Computed values

According to r2SCAN+rVV10, the (210) surface of Zn7BeTe8 (F-43m) has a specific surface energy of 0.7 J/m^2.
According to r2SCAN+rVV10, the Cs2PdI2Cl4 (100) surface (I4/mmm) has a specific surface energy of 0.2 J/m^2.
According to r2SCAN+rVV10, the CsTl3Sn4S6 (22-1) surface (P-1) (remark: perhaps lowered by a distortion) has a specific surface energy of 0.3 J/m^2.
At the DFT (r2SCAN) level, the ErMn4Fe2Sn6 (110) surface (Cmm2) shows a specific surface energy of 1.0 J/m^2.
According to DFT (r2SCAN), the Li3AuCdAlAs3 (311) surface (C2221) (remark: may be polar) has a specific surface energy of 0.5 J/m^2.
At the DFT (r2SCAN) level, the Zr3S4 (010) surface (Cmmm) shows a specific surface energy of 0.6 J/m^2.
At the DFT (r2SCAN) level, the (411) surface of K3InP2 (Ibam) shows a specific surface energy of 0.3 J/m^2.
According to r2SCAN+rVV10, the (11-26) surface of BiMgSe2 (R-3m) (remark: perhaps lowered by a distortion) has a specific surface energy of 0.1 J/m^2.